Simulation summary

r2SCAN+rVV10 gives Se6Sr2Tl3U (C2/m) an energy offset ΔE to the next same-spin valence band of 0.09 eV.
r2SCAN+rVV10 shifted to the HSE06 gap predicts that K2Nd2PaSe6 (C2/m) (remark: 4f levels left out) has a calculated offset of the absorption onset above the band gap of 0.06 eV, an absorption threshold for vertical transitions at α = 10 μm⁻¹ of 4.24 eV, a coefficient of direct absorption for 589 nm light of 1.7 per μm and a maximum theoretical PV efficiency for a 0.5-micrometer-thick absorber (direct absorption only) of 16.5 %.
r2SCAN predicts that HfTaFe (I4mm) has a ⟨ε2^inter⟩ (800–2500 nm) of 31.
r2SCAN gives La2Pd3Ag (Pnma) a first-neighbor distance r(Pd–Ag) of 2.77 Å, a smallest palladium–palladium separation d_min of 2.88 Å and a first-neighbor distance r(La–Pd) of 2.91 Å.
r2SCAN predicts that V2WAl (P4/mmm) has a ⟨ε2^inter⟩ (800–2500 nm) of 37.
r2SCAN gives SrCu3Pd4O12 (Im-3) a first-neighbor distance r(Cu–O) of 1.87 Å, a first-neighbor distance r(Pd–O) of 2.03 Å and a first-neighbor distance r(Sr–O) of 2.69 Å.
r2SCAN+rVV10 predicts that As2KRbS4 (C2) has an electron DOS mass mde of 1.2 m₀, a CB effective density of states at 300 K of 3.2e+19 cm⁻³, an energy separation between the two lowest conduction bands of 0.06 eV, an effective mass of holes of 4.1 m₀, a valence band DOS mass of 7.9 m₀ and an effective DOS Nv (T = 300 K) of 5.5e+20 cm⁻³.
r2SCAN predicts that Cu2SbSe4 (P-42m) has a DOS at EF of 0.84 per eV per atom.